First-principles data

compound, symmetry, system, method, average DOS within approximately ±0.4 eV of the Fermi level [states/eV per atom]
Ti4Mn3Fe, I4/mmm, I4/mmm order with 50% unlike pairs, SCAN, 1.074
ZrNbCu2Sn4, Cm, at 8 GPa, HSE06, 0.234